| Compound | Case | Functional | Remark | Quadrupole coupling C_Q of ¹⁷O [MHz] | Field-gradient asymmetry η |
|---|---|---|---|---|---|
| low-density a-InGaZnO₄ (ρ = 5.24 g/cm³) | O atom (bonded to 1 In and 2 Zn at 1.89 to 2.08 Å), melt-quench model no. 6, without defects | DFT-r2SCAN | such values missed their lab check; a learned potential made the glass | 5.29 | 0.44 |